{"compound": "Sr₃V₃Sb₂O₁₄", "space_group": "P1̄", "method": "r2SCAN meta-GGA", "computed minimum direct energy gap [eV]": 1.05}
{"compound": "Ba2SrUO6", "space_group": "P21/c", "method": "HSE06 hybrid DFT", "computed minimum direct energy gap [eV]": 4.20}
{"compound": "CuIn₂PS₂", "space_group": "I4̄m2", "method": "HSE06 hybrid DFT", "computed minimum direct energy gap [eV]": 1.04, "ρ [g cm⁻³]": 4.69, "E_hull (compound itself excluded from the hull) [meV per atom]": 15}
{"compound": "KMnF4", "space_group": "P4/mmm", "method": "HSE06 hybrid DFT", "computed minimum direct energy gap [eV]": 3.82, "ρ [g cm⁻³]": 2.94, "E_hull (compound itself excluded from the hull) [meV per atom]": 67}